Computed values

cubic SiC (3C, F-43m) with 3.7% of the carbon atoms replaced by aluminum (1.8×10²¹ cm⁻³), periodic array of neutral dopants, at the undoped r2SCAN lattice, no spin-orbit coupling by DFT-r2SCAN (remark: not checked against measurements; the valence band edge is ill-defined) => computed mean energy of the second-lowest majority-spin impurity band in the gap (above the valence band edge) 1.23 eV, computed bottom of the second-lowest majority-spin impurity band in the gap (above the valence band edge) 0.92 eV, computed top of the second-lowest majority-spin impurity band in the gap (above the valence band edge) 1.54 eV, filling of the second-lowest majority-spin impurity band in the gap 99 %, share on Al of the second-lowest majority-spin impurity band in the gap 20 %, fraction of the second-lowest majority-spin in-gap impurity band localized on the neighbors of Al 30 %
cubic SiC (3C, F-43m) with 3.12% of the carbon atoms replaced by aluminum (1.5×10²¹ cm⁻³), periodic array of neutral dopants, at the undoped r2SCAN lattice, no spin-orbit coupling by LAK on r²SCAN geometries (remark: not checked against measurements; the valence band edge is ill-defined) => computed mean energy of the second-lowest majority-spin impurity band in the gap (above the valence band edge) 1.07 eV, computed bottom of the second-lowest majority-spin impurity band in the gap (above the valence band edge) 0.97 eV, computed top of the second-lowest majority-spin impurity band in the gap (above the valence band edge) 1.23 eV, filling of the second-lowest majority-spin impurity band in the gap 100 %, share on Al of the second-lowest majority-spin impurity band in the gap 20 %, fraction of the second-lowest majority-spin in-gap impurity band localized on the neighbors of Al 29 %
3C-SiC (space group F-43m) with 1.56% of the C atoms replaced by In (7.6×10²⁰ cm⁻³), periodic array of neutral dopants, at the undoped r2SCAN lattice, no spin-orbit coupling by DFT-r2SCAN (remark: not checked against measurements) => computed mean energy of the second-lowest majority-spin impurity band in the gap (above the valence band edge) 1.46 eV, computed bottom of the second-lowest majority-spin impurity band in the gap (above the valence band edge) 1.30 eV, computed top of the second-lowest majority-spin impurity band in the gap (above the valence band edge) 1.63 eV, filling of the second-lowest majority-spin impurity band in the gap 100 %, share on In of the second-lowest majority-spin impurity band in the gap 31 %, fraction of the second-lowest majority-spin in-gap impurity band localized on the neighbors of In 24 %